Relaxed structures from a DFT study of the aqueous equilibrium [Sn(C2H3O2)(OH)3(H2O)2] + C2H4O2 ⇌ [Sn(C2H3O2)2(OH)2(H2O)2] + H2O; ligand, in any protonation state: acetate

They can include metastable forms and fragments. Learned potentials proposed many of the starting structures.

A dissolved species (4 C, 12 H, 8 O and 1 Sn atoms, singlet), relaxed in B3LYP-D4 in a continuum of water:
25
pbc="F F F"
Sn -1.225 -0.656 0.599
O 0.79 -0.501 1.211
C 1.436 0.5 1.723
C 2.912 0.277 1.905
O 0.901 1.581 2.042
H 3.374 0.166 0.91
H 3.374 1.117 2.436
H 3.081 -0.662 2.452
O -0.613 0.492 -1.083
C 0.055 0.145 -2.138
C 0.371 1.27 -3.086
O 0.425 -1.023 -2.373
H 0.893 0.9 -3.977
H -0.562 1.777 -3.375
H 0.998 2.009 -2.564
O -0.47 -2.413 -0.447
O -3.102 -0.795 -0.102
O -1.567 1.291 1.513
O -1.571 -1.661 2.297
H -2.506 -1.916 2.355
H -0.07 -2.029 -1.309
H -0.628 1.607 1.772
H -3.179 -0.382 -0.977
H -1.164 -3.048 -0.699
H -1.953 1.957 0.917

A dissolved species (4 C, 12 H, 8 O and 1 Sn atoms, singlet), relaxed in B3LYP-D4 in a continuum of water:
25
pbc="F F F"
Sn 0.913 0.521 -0.816
O -0.992 1.467 -0.281
C -1.411 1.862 0.841
C -2.759 2.496 0.936
O -0.716 1.762 1.921
H -2.689 3.503 0.495
H -3.48 1.92 0.34
H -3.086 2.578 1.979
O -0.086 -1.24 -0.132
C 0.39 -2.414 0.134
C -0.613 -3.401 0.67
O 1.585 -2.735 -0.033
H -1.074 -2.991 1.581
H -0.139 -4.366 0.889
H -1.415 -3.537 -0.071
O 1.848 2.242 -1.282
O 2.72 -0.698 -1.048
O 0.24 0.205 -2.683
O 1.412 0.752 1.177
H -0.293 -0.605 -2.728
H 2.433 -1.612 -0.686
H 1.8 2.417 -2.235
H 2.163 1.358 1.289
H 3.001 -0.822 -1.971
H 0.249 1.338 1.712

A dissolved species (4 C, 10 H, 7 O and 1 Sn atoms, singlet), relaxed in B3LYP-D4 in a continuum of water:
22
pbc="F F F"
Sn -0.755 -1.017 0.173
O 1.379 -1.566 0.236
C 1.567 -1.198 -0.974
C 2.893 -1.346 -1.637
O 0.556 -0.725 -1.59
H 3.702 -1.247 -0.902
H 2.937 -2.36 -2.068
H 3 -0.616 -2.449
O -0.049 0.89 0.754
C -0.609 2.059 0.712
C 0.182 3.165 1.352
O -1.719 2.277 0.184
H 0.341 2.924 2.414
H 1.172 3.224 0.876
H -0.34 4.125 1.259
O -1.356 -1.259 2.062
O -1.326 -2.756 -0.658
O -2.353 0.051 -0.788
H -3.251 -0.287 -0.619
H -1.725 -2.148 2.198
H -1.964 -3.215 -0.087
H -2.282 1.024 -0.446

A dissolved species (4 C, 8 H, 6 O and 1 Sn atoms, singlet), relaxed in B3LYP-D4 in a continuum of water:
19
pbc="F F F"
Sn 0.545 0.721 -0.754
O 0.601 -1.308 -1.527
C -0.632 -1.536 -1.249
C -1.264 -2.841 -1.589
O -1.271 -0.589 -0.696
H -2.225 -2.954 -1.075
H -1.426 -2.86 -2.679
H -0.579 -3.662 -1.338
O -0.179 1.867 0.942
C 0.244 1.014 1.804
C 0.065 1.247 3.264
O 0.834 -0.011 1.342
H 0.817 1.991 3.578
H -0.929 1.673 3.454
H 0.215 0.32 3.828
O 2.481 1.18 -0.811
O -0.303 1.728 -2.247
H 2.705 1.615 -1.651
H 0.302 2.405 -2.595

A dissolved species with 12 outer waters (4 C, 36 H, 20 O and 1 Sn atoms, singlet), relaxed in B3LYP-D4 in a continuum of water:
61
pbc="F F F"
Sn -0.11 -0.715 -0.007
O 1.881 -0.746 0.75
C 2.635 0.234 1.143
C 4.034 -0.143 1.54
O 2.239 1.414 1.216
H 4.456 -0.859 0.822
H 4.668 0.747 1.623
H 3.986 -0.645 2.521
O 0.76 -0.031 -1.834
C 0.835 -0.678 -2.964
C 1.272 0.143 -4.146
O 0.578 -1.889 -3.079
H 1.28 -0.465 -5.058
H 0.593 1 -4.268
H 2.278 0.545 -3.956
O 0.368 -2.681 -0.634
O -1.994 -0.711 -0.747
O -0.251 1.346 0.517
O -0.728 -1.278 1.841
H -1.63 -0.941 2
H 0.418 -2.617 -1.637
H 0.674 1.617 0.799
H -2.096 -0.173 -1.571
H -0.276 -3.438 -0.355
H -0.567 1.958 -0.238
O 1.618 2.786 -2.111
H 1.487 1.833 -1.943
H 2.24 3.09 -1.41
O 0.861 -0.512 3.952
H 0.89 -1.297 4.517
H 0.297 -0.781 3.187
O -3.324 0.232 1.424
H -2.977 -0.065 0.543
H -4.209 -0.155 1.5
O -2.22 0.936 -2.932
H -3.133 1.186 -3.136
H -1.835 1.718 -2.466
O -3.142 2.929 1.927
H -3.203 1.964 1.714
H -2.488 2.985 2.639
O -1.21 -4.512 0.186
H -0.959 -4.41 1.138
H -2.077 -4.046 0.078
O -2.517 4.664 -0.109
H -2.737 4.059 0.645
H -2.075 5.425 0.298
O -3.42 -2.971 -0.295
H -3.888 -3.241 -1.099
H -2.934 -2.141 -0.54
O -1.001 2.866 -1.424
H -1.462 3.649 -1.027
H -0.097 3.124 -1.727
O -0.21 -3.825 2.658
H 0.748 -3.804 2.438
H -0.486 -2.9 2.442
O 2.456 -3.328 1.873
H 2.291 -2.468 1.434
H 2.743 -3.915 1.158
O 3.317 3.602 -0.055
H 3.094 2.831 0.512
H 4.258 3.496 -0.265

A dissolved species with 12 outer waters (4 C, 32 H, 18 O and 1 Sn atoms, singlet), relaxed in B3LYP-D4 in a continuum of water:
55
pbc="F F F"
Sn 0.556 0.01 1.166
O 0.259 -2.073 0.65
C -0.92 -2.116 1.148
C -1.769 -3.33 1.028
O -1.333 -1.049 1.709
H -2.494 -3.377 1.85
H -2.322 -3.242 0.077
H -1.148 -4.233 0.986
O 0.247 1.428 2.766
C 0.77 0.661 3.655
C 0.869 1.097 5.074
O 1.189 -0.467 3.249
H -0.134 1.376 5.431
H 1.296 0.306 5.7
H 1.498 2 5.118
O 2.463 0.25 0.625
O -0.358 0.966 -0.327
H 2.464 0.706 -0.248
H 0.351 1.185 -0.996
O 1.704 -0.748 -3.594
H 2.074 -1.507 -3.075
H 2.141 -0.777 -4.458
O 3.546 -2.201 0.33
H 3.237 -1.264 0.444
H 4.51 -2.154 0.24
O -4.126 2.516 1.047
H -4.087 1.53 0.943
H -4.851 2.799 0.471
O 1.398 3.909 -2.842
H 0.442 4.098 -2.656
H 1.497 4.024 -3.799
O -2.372 -0.321 -1.562
H -2.697 0.241 -2.282
H -1.634 0.193 -1.139
O 1.806 1.39 -1.871
H 1.81 0.712 -2.587
H 1.723 2.279 -2.298
O -1.226 4.428 -2.226
H -1.429 4.036 -1.334
H -1.83 3.983 -2.839
O 2.21 -2.895 -1.991
H 1.261 -2.885 -1.772
H 2.679 -2.674 -1.152
O -1.602 3.343 0.229
H -1.145 2.481 0.088
H -2.519 3.096 0.492
O -0.656 -2.239 -2.702
H -1.299 -1.614 -2.301
H -0.015 -1.665 -3.161
O -3.907 -0.203 0.741
H -3.188 -0.488 1.334
H -3.483 -0.271 -0.147
O 2.657 -3.598 2.572
H 2.895 -4.525 2.425
H 2.991 -3.127 1.775
